Computed values

B3LYP-D4/C-PCM run on the aqueous cleavage of the Si-O bond of Si(OCH3)2(CH2CH2CH3)-OCH3 by acid hydrolysis with H3O⁺, 3 further explicit waters, etchant at 1 mol/L, associative path (remark: this method missed its lab check; probably too high, as the hydronium must stay beside the bond) finished: free energy rise between the two structures that determine the ωB97M-V barrier (25 °C) = 85.7 kJ mol⁻¹
B3LYP-D4/C-PCM run on the aqueous cleavage of the Si-N bond of Si(CH3)(NH2)2-NHSiH3 (a cluster model of SiCN) by water, 3 further explicit waters, in pure water, associative path (remark: this method missed its lab check; ωB97M-V's Si-N barriers are far below those from measured etch rates) finished: free energy rise between the two structures that determine the ωB97M-V barrier (25 °C) = 76.6 kJ mol⁻¹
B3LYP-D4/C-PCM run on aqueous cleavage of the Si-O bond of Si(OSi(OH)3)F2-OSi(OH)3 (a cluster model of SiO2) by OH⁻, microsolvated by 3 extra waters, 1 mol/L etchant, associative route (remark: this method missed its lab check) finished: free energy rise between the two structures that determine the ωB97M-V barrier (25 °C) = 49.2 kJ mol⁻¹
B3LYP-D4/C-PCM run on the aqueous oxidation of the Si-Ge bond of SiF3-GeH3 (a cluster model of SiGe) by peracetic acid, 3 further explicit waters, etchant at 1 mol/L, multistep oxidation (remark: this method missed its lab check; ωB97M-V's barriers for Ge and SiGe are far above those from measured etch rates) finished: free energy rise between the two structures that determine the ωB97M-V barrier (25 °C) = 29.0 kJ mol⁻¹
B3LYP-D4/C-PCM run on the aqueous cleavage of the Mo-O bond of MoO2(OH)-OMoO2OH (a cluster model of MoO3) by H2PO4⁻, 3 further explicit waters, etchant at 1 mol/L, a path on which the metal first binds the new group (remark: this method missed its lab check; the vibrations don't confirm a saddle; the metal has fewer neighbors than in many solids, so may react far more easily than its film; the metal may hold too few waters; ωB97M-V's barriers on metals are below measured ones; forms with a further bridge, which can be much lower, were left out) finished: free energy rise between the two structures that determine the ωB97M-V barrier (25 °C) = 32.3 kJ mol⁻¹
B3LYP-D4/C-PCM run on aqueous cleavage of the Si-O bond of Si(OH)3-OSO2OH (a cluster model of SiO2 in sulfuric acid) by water (helped by H3PO4), microsolvated by 3 extra waters, 1 mol/L etchant, associative route (remark: this method missed its lab check) finished: free energy rise between the two structures that determine the ωB97M-V barrier (25 °C) = 51.9 kJ mol⁻¹
B3LYP-D4/C-PCM run on H3O⁺ attack on Si(SiH3)(OH)2-SiH3 (a molecular model of silicon) in water with hydrolysis of the Si–Si bond, microsolvated by 3 additional H2O, c(etchant) = 1 mol/L, direct path without an adduct (remark: this method missed its lab check; probably too high, as the hydronium must stay beside the bond) finished: free energy rise between the two structures that determine the ωB97M-V barrier (25 °C) = 148.5 kJ mol⁻¹
B3LYP-D4/C-PCM run on aqueous reaction of H2SO4 with SiF3–N(SiH3)2 (a molecular model of silicon nitride) to cleave the Si–N linkage, 3 additional explicit water molecules, 1 M preassociated etchant, associative pathway (remark: this method missed its lab check; ωB97M-V's Si-N barriers are far below those from measured etch rates) finished: free energy rise between the two structures that determine the ωB97M-V barrier (25 °C) = 46.5 kJ mol⁻¹
B3LYP-D4/C-PCM run on acid-mediated (H3O⁺) hydrolytic scission of the Si–O bond in aqueous Si(OH)3-OZr(OH)3 (a molecular model of zirconium silicate), microsolvated by 3 extra waters, 1 mol/L etchant, associative route (remark: this method missed its lab check; the metal has fewer neighbors than in many solids, so may react far more easily than its film; the metal may hold too few waters; forms with a further bridge, which can be much lower, were left out) finished: free energy rise between the two structures that determine the ωB97M-V barrier (25 °C) = 91.8 kJ mol⁻¹
B3LYP-D4/C-PCM run on reaction in water in which HO2⁻ oxidizes the Si-H bond of Si(GeH3)3-H (a molecular model of SiGe), 3 extra explicit H2O, [etchant] = 1 M, multistep oxidation pathway (remark: this method missed its lab check) finished: free energy rise between the two structures that determine the ωB97M-V barrier (25 °C) = 87.2 kJ mol⁻¹
B3LYP-D4/C-PCM run on aqueous-phase Si–F bond cleavage by H2O in a Si(SiH3)3–F cluster representing silicon after halogen etching, microsolvated by 3 additional waters, in pure water, associative channel (remark: this method missed its lab check) finished: free energy rise between the two structures that determine the ωB97M-V barrier (25 °C) = 81.1 kJ mol⁻¹
B3LYP-D4/C-PCM run on Si-N bond breaking by acid hydrolysis (H3O⁺ in water, Si3N4 cluster model Si(NH2)3-NHSi(OH)3), microsolvated by 3 extra waters, 1 mol/L etchant, associative route (remark: this method missed its lab check; probably overstates the barrier, as another protonated group would leave first; ωB97M-V's Si-N barriers are far below those from measured etch rates) finished: free energy rise between the two structures that determine the ωB97M-V barrier (25 °C) = 62.6 kJ mol⁻¹